Simulation summary

[PBE0-D3(BJ)//ωB97X-D3(BJ)] gas-phase dissociative ionization e⁻ + Ge(OH)(OtBu) → Ge(OtBu) + OH⁺ + 2 e⁻ (remark: not checked against measurements): thermochemical threshold energy at 0 K = 17.33 eV
[HSE06 hybrid DFT] diamond cubic Si, H_i-C_Si pair, in its lowest form at each charge: lowest principal value of the elastic dipole (positive if it expands the crystal) (charge -1, Fermi level at the valence band top) = -14.3 eV, middle principal value of the elastic dipole (positive if it expands the crystal) (charge -1, Fermi level at the valence band top) = -14.3 eV, highest principal value of the elastic dipole (positive if it expands the crystal) (charge -1, Fermi level at the valence band top) = 6.4 eV
[DFT (PBEsol)] Ge-doped polar orthorhombic (Pca2_1) ZrO2 with Ge on 3.12% of the cation sites and uncompensated vacancies on 3.12% of the O sites, stress-free, one quasi-random Zr31GeO62 cell (remark: not checked against measurements): mean static permittivity (at fixed strain) = 26.8, mean optical permittivity = 5.81, static permittivity along the long axis a (at fixed strain) = 22.5, static permittivity along b (at fixed strain) = 29.4, static permittivity along the polar axis c (at fixed strain) = 28.6
[LAK on r2SCAN geometries] Ge (Fd-3m) doped with 1.85 at.% substitutional As (8.1×10²⁰ cm⁻³), periodic array of neutral dopants, at the undoped r2SCAN lattice, no spin-orbit coupling, conduction band edge taken at L (remark: not checked against measurements): band velocity relative to the undoped band's (corrected for the array's band folding, at the Fermi surface) = 0.98, spectral weight kept by the unfolded band (at the Fermi surface) = 88 %, share of the band on As (at the Fermi surface) = 7.4 %, share of the band on the replaced atom before doping (at the Fermi surface) = 1.9 %
[transition-state theory on ωB97M-V//r2SCAN+rVV10] β-Si3N4(0001) with surface densities of 6.0 NH2/nm² and 6.0 NH/nm², etch step (*N)2(*NH)Si(NH2) + HI(g) → (*N)2(*NH)SiI + NH3(g) (HI replacing NH2), 1.50 nm² cell (remark: r2SCAN+rVV10 missed its lab check on barriers; a higher saddle may lie on the way; the saddle covers only a later part of the step; the saddle may be that of another motion): log10 of the rate of crossing the barrier in s⁻¹ (from the gas at 1 Torr, per free site, 25 °C) = -12.3, log10 of the rate of crossing the barrier in s⁻¹ (from the gas at 1 Torr, per free site, 250 °C) = -5.7, log10 of the rate of crossing the barrier in s⁻¹ (from the gas at 1 Torr, per free site, 600 °C) = -2.1, log10 of the rate constant of crossing the barrier in s⁻¹ (from the start of the path, 25 °C) = -18.5, log10 of the rate constant of crossing the barrier in s⁻¹ (from the start of the path, 250 °C) = -4.6, log10 of the rate constant of crossing the barrier in s⁻¹ (from the start of the path, 600 °C) = 2.9
[scalar-relativistic r2SCAN] Be + Xe system (two neutral atoms in free space), lowest electronic state found, the interaction energy over the bare nuclei's repulsion (remark: not checked against measurements): screening function (2.6 Å apart) = 0.000507, screening function (2.8 Å apart) = 0.000336, screening function (3 Å apart) = 0.000217, screening function (3.25 Å apart) = 0.000118, screening function (3.5 Å apart) = 5.82e-05, screening function (3.75 Å apart) = 2.35e-05
[HISS] monoclinic HfO2 [P21/c], interstitial Hf, net spin 0 μB at charge +2 and 1 μB at charge +1 (remark: a lower electronic state was found; such values missed their lab check): relaxation energy (charge +2, from the geometry of charge +1) = 0.85 eV, Huang Rhys factor (charge +2, from the geometry of charge +1) = 24, effective phonon energy (charge +2, along the +2/+1 configuration coordinate) = 28 meV, relaxation energy (charge +1, from the geometry of charge +2) = 0.83 eV, Huang Rhys factor (charge +1, from the geometry of charge +2) = 23, effective phonon energy (charge +1, along the +2/+1 configuration coordinate) = 28 meV
[r2SCAN+rVV10] (111)-oriented bixbyite-phase In2O3 with HF adsorbed on its previously bare surface at an areal density of 10.1 nm⁻², 1.78 nm² cell (remark: a rebuilt layer, which a real surface needn't reach): mean Bader charge before the modification (lifted surface O bonded to 2 H of the added atoms) = -1.26 e, mean Bader charge after the modification (lifted surface O bonded to 2 H of the added atoms) = -1.24 e, mean length of the intact back bonds to In before the modification (lifted surface O bonded to 2 H of the added atoms) = 2.135 Å, mean length of the intact back bonds to In after the modification (lifted surface O bonded to 2 H of the added atoms) = 2.183 Å